Simulation summary

Na8As2Te (space group Immm) / HSE06 / calculated VBM–CBM gap: 0.92 eV